Calculated properties

Compound  Space group  Functional  Calculated band gap [eV]
CsFeBr4  Pnma  HSE06  3.08
NaAlO2  Pna21  GW (G0W0 from r2SCAN)  7.38
Sr2CaCu2  P4/mbm  r2SCAN  0.00
Pt2CrS6  C2/m  HSE06  0.00
NaInP2O7  P21/c  HSE06  5.94
Cs2LiMoBr6  Fm-3m  HSE06  2.99
Ba4SbTe2  I41/amd  HSE06  0.00
CsAg2GaF6  R-3  HSE06  4.30